Computed values

Task: estimate the ωB97M-V//ωB97X-D3(BJ) result for the gas-phase EI fragmentation NHCl + e⁻ → [NCl]⁺ + H + 2e⁻ (remark: not checked against measurements).
Answer: thermochemical threshold energy at 0 K 14.12 eV

Task: estimate the B2GP-PLYP-D3(BJ)//ωB97X-D3(BJ) result for the gas-phase dissociative electron attachment e⁻ + GeF4(NCMe) → GeF4⁻ + MeCN (NCMe: acetonitrile) (remark: not checked against measurements).
Answer: thermochemical threshold energy at 0 K -1.06 eV

Q: What does PBE0-D3(BJ)//ωB97X-D3(BJ) give for the gas-phase negative-ion formation process VCl + e⁻ → Cl + V⁻ (remark: not checked against measurements)?
A: The thermochemical threshold energy at 0 K is 3.88 eV.

Task: estimate the B2GP-PLYP-D3(BJ)//ωB97X-D3(BJ) result for the gas-phase dissociative electron attachment e⁻ + Ge(vinyl)2 → Ge(vinyl)⁻ + C2H3 (remark: not checked against measurements).
Answer: thermochemical threshold energy at 0 K 2.28 eV

Q: What does r²SCAN-D4//ωB97X-D3(BJ) give for the gas-phase EI fragmentation SiFCl2 + e⁻ → [SiCl2]⁺ + F + 2e⁻ (remark: not checked against measurements)?
A: The thermochemical threshold energy at 0 K is 14.22 eV.

Task: estimate the PBE0-D3(BJ)//ωB97X-D3(BJ) result for the gas-phase dissociative electron attachment e⁻ + Ta(NtBu)(OH)3 → Ta(NtBu)(OH)2 + OH⁻ (remark: not checked against measurements).
Answer: thermochemical threshold energy at 0 K 3.74 eV

Q: What does PBE0-D3(BJ)//ωB97X-D3(BJ) give for the gas-phase dissociative ionization e⁻ + AsH2Ph → AsHPh⁺ + H + 2 e⁻ (remark: not checked against measurements)?
A: The thermochemical threshold energy at 0 K is 10.45 eV.

Q: What does ωB97M-V//ωB97X-D3(BJ) give for dissociative electron capture by gaseous GaHBr to give GaH⁻ and atomic bromine (remark: not checked against measurements)?
A: The thermochemical threshold energy at 0 K is 2.18 eV.

Task: estimate the ωB97M-V//ωB97X-D3(BJ) result for the gas-phase dissociative electron attachment e⁻ + MoCp2(OMe) → MoCp2⁻ + OCH3 (remark: not checked against measurements).
Answer: thermochemical threshold energy at 0 K 2.19 eV

Task: estimate the B2GP-PLYP-D3(BJ)//ωB97X-D3(BJ) result for the BCl2(OH2) + Cl⁺ + 2e⁻ channel in the electron ionization of gas-phase BCl3(OH2) (remark: not checked against measurements).
Answer: thermochemical threshold energy at 0 K 17.79 eV

Q: What does ωB97M-V//ωB97X-D3(BJ) give for the gas-phase dissociative ionization e⁻ + ZnH(NEtMe) → ZnH⁺ + NEtMe + 2 e⁻ (remark: not checked against measurements)?
A: The thermochemical threshold energy at 0 K is 10.80 eV.

Q: What does CCSD(T)//ωB97X-D3(BJ) give for the gas-phase ion-pair formation e⁻ + InH3(py) → InH3⁻ + pyridine⁺ + e⁻ (py: pyridine) (remark: not checked against measurements)?
A: The thermochemical threshold energy at 0 K is 9.49 eV.

Q: What does ωB97M-V//ωB97X-D3(BJ) give for the gas-phase dissociative ionization e⁻ + IrCp(C2Me2)(CO) → Ir(C2Me2)(CO)⁺ + Cp + 2 e⁻ (C2Me2: 2-butyne) (remark: not checked against measurements)?
A: The thermochemical threshold energy at 0 K is 10.84 eV.

Task: estimate the ωB97M-V//ωB97X-D3(BJ) result for the gas-phase dissociative ionization e⁻ + PO2Cl → PO2⁺ + Cl + 2 e⁻ (remark: not checked against measurements).
Answer: thermochemical threshold energy at 0 K 14.30 eV

Q: What does ωB97M-V//ωB97X-D3(BJ) give for the gas-phase dissociative electron attachment e⁻ + Rh(Me-amd)(CO) → Rh(CO) + Me-amd⁻ (Me-amd: N,N'-dimethylacetamidinato) (remark: not checked against measurements)?
A: The thermochemical threshold energy at 0 K is 1.34 eV.

Task: estimate the ωB97M-V//ωB97X-D3(BJ) result for the gas-phase ion-pair formation e⁻ + AsOCl3 → AsOCl2⁺ + Cl⁻ + e⁻ (remark: not checked against measurements).
Answer: thermochemical threshold energy at 0 K 8.85 eV

Q: What does B2GP-PLYP-D3(BJ)//ωB97X-D3(BJ) give for the gas-phase DEA channel Co(CO)2(NO)(NH3) + e⁻ → Co(CO)2(NO)⁻ + NH3 (remark: not checked against measurements)?
A: The thermochemical threshold energy at 0 K is -0.63 eV.

Q: What does CCSD(T)//ωB97X-D3(BJ) give for the BiBr2 + Br⁺ + 2e⁻ channel in the electron ionization of gas-phase BiBr3 (remark: not checked against measurements)?
A: The thermochemical threshold energy at 0 K is 14.15 eV.

Task: estimate the r²SCAN-D4//ωB97X-D3(BJ) result for fragmentation of a free CrBr molecule into atomic chromium and the Br⁻ anion upon electron capture (remark: not checked against measurements).
Answer: thermochemical threshold energy at 0 K -0.05 eV

Q: What does r²SCAN-D4//ωB97X-D3(BJ) give for the gas-phase dissociative electron attachment e⁻ + GeCl4(PMe3) → GeCl3(PMe3)⁻ (as loosely held pieces) + Cl (remark: not checked against measurements)?
A: The thermochemical threshold energy at 0 K is 0.13 eV.

Q: What does ωB97M-V//ωB97X-D3(BJ) give for the electron-impact fragmentation of ScFCl2 gas into the cation ScFCl⁺ and the atomic anion Cl⁻ (remark: not checked against measurements)?
A: The thermochemical threshold energy at 0 K is 8.68 eV.

Task: estimate the PBE0-D3(BJ)//ωB97X-D3(BJ) result for the gas-phase dissociative electron attachment e⁻ + C6F5 → C6F4 (SMILES Fc1c#cc(F)c(F)c1F) + F⁻ (parent molecule: pentafluorophenyl radical) (remark: not checked against measurements).
Answer: thermochemical threshold energy at 0 K 0.86 eV

Q: What does ωB97M-V//ωB97X-D3(BJ) give for the gas-phase DEA channel FeO(OH) + e⁻ → FeO⁻ + OH (remark: not checked against measurements; unsure, as CCSD(T) disagrees; a ground state's spin is unsure; spin-contaminated)?
A: The thermochemical threshold energy at 0 K is 2.19 eV.

Q: What does PBE0-D3(BJ)//ωB97X-D3(BJ) give for the gas-phase dissociative electron attachment e⁻ + TaEtCl3 → TaCl3⁻ + C2H5 (remark: not checked against measurements; a ground state's spin is unsure)?
A: The thermochemical threshold energy at 0 K is 1.31 eV.